Simulation summary

1. bare GaAs(110) surface, surface Ga atom (bonded to 3 As, and to F of the adsorbate; 0.2 Å below the adsorbate-free surface's top heavy atom) beside reacted F2 (split into F (on As) and F (on Ga)), θ = 0.74 nm⁻²: PBEsol ΔSCF on r2SCAN+rVV10 geometries (remark: its lab check passed, but had no case like this; other products may be lower) Ga 2p3/2 CLS relative to the substrate component -0.05 eV
2. bare (010)-oriented β-Ga₂O₃ surface, surface Ga atom (bonded to 3 O, and to O of the adsorbate; 0.1 Å below the adsorbate-free surface's top heavy atom; Ga-O 1.76 to 1.87 Å, Ga-adsorbate O 1.94 Å) beside reacted HCOOH (split into CHO2 (on Ga) and H (on O)), θ = 0.73 nm⁻²: PBEsol ΔSCF on r2SCAN+rVV10 geometries (remark: its lab check passed, but had no case like this; the surface is metastable, as it has a lower form; other products may be lower) Ga 2p3/2 CLS relative to the substrate component -0.01 eV
3. non-crystalline InGaZnO₄ carrying 6.9 OH per nm² of surface, surface Ga atom (bonded to 3 O, and to N of the adsorbate; 1.4 Å below the adsorbate-free surface's top heavy atom) beside the adsorbed product of the step O-H* + O-Hf(NEtMe)3* → (O)2Hf(NEtMe)2* + HNEtMe (earlier: Hf(NEtMe)4 binds at O-H and loses NEtMe as HNEtMe), θ = 0.86 nm⁻²: PBEsol ΔSCF on r2SCAN+rVV10 geometries (remark: its lab check passed, but had no case like this; one small patch, and a learned potential made the glass; the surface is metastable, as it has a lower form; the product may have lower forms) Ga 2p3/2 CLS relative to the substrate component 0.91 eV